Computed values

NbCoNiAl (space group P-43m) was studied in WC, where its spin polarisation near the Fermi level equals -21.10 % and its largest spin moment on one atom equals 1.176 μB.

Within MS-PBEl, Cs2KTiF6 (space group Fm-3m) (-2.25% biaxial strain in (111), no Poisson relaxation) is found to have a spin polarisation near the Fermi level of 100 % and a largest spin moment on one atom of 0.917 μB.

Sc4ZrFe5 (space group P4/mmm) (under 6 GPa) was studied in optB88-vdW (remark: doubtful), where its spin polarisation near the Fermi level equals -49.92 %.

TiIrO3 (space group R-3m) was studied in GGA-PBEsol, where its spin polarisation near the Fermi level equals 77.08 %.

Ni5Cu3 (space group R-3m) was studied in WC (remark: doubtful), where its spin polarisation near the Fermi level equals -47.44 %.

Within vdW-DF-cx, MnFe3Pd3Ni (space group Pmm2) is found to have a spin polarisation near the Fermi level of -60.02 % and a largest spin moment on one atom of 3.521 μB.

Within GGA-PBEsol, PrScSb (space group I4/mmm) is found to have a spin polarisation near the Fermi level of 79.09 % and a largest spin moment on one atom of 2.480 μB.

CeIrCoSi2 (space group C2) was studied in GGA-PBEsol, where its spin polarisation near the Fermi level equals 12.20 % and its largest spin moment on one atom equals 0.357 μB.

Within GGA-PBEsol, Fe2Al3 (space group I4/mmm) is found to have a spin polarisation near the Fermi level of -21.45 %, a shear modulus (Hill average) of 105.6 GPa, a Young's modulus (Hill average) of 261.2 GPa, an elastic constant C11 of 277.4 GPa, an elastic constant C12 of 132.3 GPa and an elastic constant C13 of 114.9 GPa.

CsRbIrCl4Br2 (space group I-4m2) (biaxial ε_∥ = +2.4%, (001) plane) was studied in GGA-PBEsol, where its spin polarisation near the Fermi level equals -62.86 %, its largest spin moment on one atom equals 0.518 μB, its energy relative to the unstrained cell equals 1.735 meV/atom and its mean in-plane stress, positive in tension equals 0.377 GPa.

Within rev-vdW-DF2, CoNiCl6 (space group P-31m) is found to have a spin polarisation near the Fermi level of 53.38 % and a largest spin moment on one atom of 0.735 μB.

Within GGA-PBEsol, VTaSe4 (space group P2/c) is found to have a spin polarisation near the Fermi level of 10.23 % and a largest spin moment on one atom of 0.803 μB.

Within r²SCAN-L, TaNi7 (space group Fm-3m) (+3% uniaxial deformation along [110], cell otherwise fixed) (remark: doubtful) is found to have a spin polarisation near the Fermi level of -58.44 % and a largest spin moment on one atom of 0.857 μB.

Co6Li2CdSi3 (space group Cmmm) (in the Co6Zn2CdSi3 lattice) was studied in EV93, where its spin polarisation near the Fermi level equals -9.82 % and its largest spin moment on one atom equals 0.196 μB.

uranium diantimonide (USb2) (space group P4/nmm) was studied in OFR2 (remark: not the ground state; doubtful: differences from other cells or methods may come from unequal k-meshes, smearings or other settings), where its spin polarisation near the Fermi level equals 78.69 %.

Within r²SCAN, ZrCuAl (space group Imma) is found to have a spin polarisation near the Fermi level of -4.53 %, a shear modulus (Hill average) of 81.28 GPa, a Young's modulus (Hill average) of 200.9 GPa, a Poisson's ratio (Hill average) of 0.236, a longitudinal speed of sound in a polycrystal of 6.162 km/s and a transverse speed of sound in a polycrystal of 3.623 km/s.

WTi3O8 (space group Immm) (biaxial ε_∥ = -1.2%, (001) plane) was studied in GGA-PBEsol, where its spin polarisation near the Fermi level equals 9.33 % and its largest spin moment on one atom equals 0.217 μB.

VHg (space group P21/m) (in the VAu lattice) was studied in r²SCAN, where its spin polarisation near the Fermi level equals -3.68 % and its largest spin moment on one atom equals 0.288 μB.

Co5Ni7 (space group C2/m) was studied in GGA-PBEsol, where its spin polarisation near the Fermi level equals -65.81 % and its largest spin moment on one atom equals 1.737 μB.

Fe9Ge (space group C2/m) (+2.4% uniaxial deformation along [001], cell otherwise fixed) was studied in GGA-PBEsol, where its spin polarisation near the Fermi level equals -7.53 %, its largest spin moment on one atom equals 2.439 μB, its energy relative to the unstrained cell equals 6.936 meV/atom and its uniaxial stress, positive in tension equals 7.778 GPa.

Within rVV10, Eu4PdCuZn2 (space group P-6m2) is found to have a spin polarisation near the Fermi level of 64.18 %, a shear modulus (Hill average) of 11.48 GPa, a Young's modulus (Hill average) of 30.18 GPa, an elastic constant C11 of 56.23 GPa, an elastic constant C12 of 35.65 GPa and an elastic constant C13 of 16.24 GPa.

Within GGA-PBEsol, Ag2CoAl3 (space group P3m1) is found to have a spin polarisation near the Fermi level of -34.81 % and a largest spin moment on one atom of 0.931 μB.

Within SCAN, FePt6Ag (space group P4/mmm) is found to have a spin polarisation near the Fermi level of -4.57 % and a largest spin moment on one atom of 3.498 μB.

Within WC, MnWP2 (space group P63/mmc) (remark: doubtful) is found to have a spin polarisation near the Fermi level of -10.24 %.

Within GGA-PBEsol, NiCo3 (space group P4/mmm) is found to have a spin polarisation near the Fermi level of -77.89 % and a largest spin moment on one atom of 1.787 μB.

Within GGA-PBEsol, Fe2ZrGe2 (space group I4/mmm) is found to have a spin polarisation near the Fermi level of -52.46 %.

MnSiN2 (space group P63/mmc) (on the lattice of MnCN2) was studied in HSE (remark: doubtful), where its spin polarisation near the Fermi level equals 25.21 %.

Within mBEEF, Eu2Zn2SiGe (space group P-6m2) is found to have a spin polarisation near the Fermi level of 93.43 % and a largest spin moment on one atom of 6.691 μB.

La6GdSe8 (space group Fm-3m) (biaxial ε_∥ = -1.2%, (001) plane) was studied in r²SCAN (remark: doubtful), where its spin polarisation near the Fermi level equals -5.82 %.

TiVCr2N4 (space group Pm) was studied in r²SCAN, where its spin polarisation near the Fermi level equals 45.81 % and its largest spin moment on one atom equals 2.799 μB.

CsRb3Mn2Sb4 (space group Amm2) was studied in TASK, where its spin polarisation near the Fermi level equals 63.40 % and its largest spin moment on one atom equals 4.060 μB.

Within GGA-PBEsol, MnFe6Ge (space group P-6m2) (remark: doubtful) is found to have a spin polarisation near the Fermi level of 3.95 % and a largest spin moment on one atom of 2.381 μB.